hexagonal RhCo₅ (space group P-62m, No. 189) / r2SCAN / S-wave velocity of the polycrystalline material 3.019 km/s / θ_D^el 448.9 K
tetragonal Ba₂TaO₄ (space group I4/mmm, No. 139) / PBEsol / average DOS within approximately ±0.2 eV of the Fermi level 0.302 states/eV per atom / VRH shear modulus G 55.39 GPa / Hill-averaged Young's modulus 145.0 GPa / c11 242.6 GPa / c12 62.70 GPa / c13 79.39 GPa
hexagonal FeNi₇ (space group P-6m2, No. 187) / PBEsol / total magnetic moment per atom 0.88 μB/atom
Na2ZnMnCl6 (space group R3) / PBEsol / density ρ 2.913 g/cm3 / nearest-neighbor distance averaged over all atoms 2.497 angstrom / cell parameter a 6.631 angstrom / cell length c 17.02 angstrom / average nearest-neighbor distance at the 6-coordinate Zn site 2.467 angstrom
orthorhombic ordered Sn₀.₅Si₀.₅C (space group Pmm2, No. 25) / r2SCAN / density ρ 4.474 g/cm3 / nearest-neighbor distance averaged over all atoms 1.837 angstrom / cell parameter a 2.619 angstrom / length of lattice vector b 3.119 angstrom / cell length c 7.763 angstrom / average nearest-neighbor distance at the 2-coordinate Sn site 2.325 angstrom
orthorhombic Cu₂AlBS₄ (space group Aem2, No. 39) / HSE06 / density ρ 3.700 g/cm3 / nearest-neighbor distance averaged over all atoms 2.051 angstrom / cell parameter a 7.296 angstrom / length of lattice vector b 7.300 angstrom / cell length c 9.880 angstrom
rhombohedral ReAgF₆ (space group R-3, No. 148) / r2SCAN (remark: doubtful) / average DOS within approximately ±0.2 eV of the Fermi level 0.690 states/eV per atom
B3AlP3As (space group Pmm2) / GFN1-xTB (tight binding) / average volume per atom 14.3 Å³/atom
Li2TeI6 (space group R-3) / PET-MAD-S 1.6+D3(BJ) (machine-learned potential) / VRH shear modulus G 9.04 GPa / Hill-averaged Young's modulus 22.25 GPa / c11 35.07 GPa / c12 8.53 GPa / c13 5.63 GPa / c33 19.65 GPa
CoNiCu (space group I4mm) / revTPSS (remark: doubtful: it includes the strain energy of another functional's geometry) / relative energy vs. the P4/nmm polymorph 53.62 meV per atom
orthorhombic Rh₃AgCu₂Al₂ (space group Pmmm, No. 47) / PBEsol / ΔH_f -0.43 eV per atom
tetragonal SrMoO₄ (strontium molybdate(VI)) (space group I4₁/a, No. 88), under an applied pressure of 16 GPa / PBEsol (remark: doubtful) / harmonic average of the effective mass of holes over crystal directions 2.713 mₑ